Simulation summary

When a complex of a substitutional chlorine impurity at the carbon site and a substitutional vanadium impurity at the silicon site in 4H-carborundum (space group P63mc) (4H polytype, charge +3, spin 1/2, on the quasi-cubic site of C and the quasi-cubic site of Si, about Cs symmetry, nucleus: Si with 4 C at 1.87 to 1.90 Å, 3.21 Å from the atom with the most spin, mean of 2 alike) is calculated with HSE06, the net spin on the atom (in its Voronoi cell) is 0.002 electrons, the net s spin on the atom (in its PAW sphere) is 0.001 electrons and the net p spin on the atom (in its PAW sphere) is 0.001 electrons.
We ran DD-PBE0 on HSE06 geometries on the tantalum-yttrium pair (Ta_Hf–Y_Hf) in ferroelectric orthorhombic hafnium dioxide (charge -1, spin 1/2, about C1 symmetry, nucleus: Hf with 7 O at 1.99 to 2.25 Å, 3.93 Å from the atom with the most spin) (remark: the electron may be partly the host's own) and found that its net spin on the atom (in its Voronoi cell) is 0.006 electrons.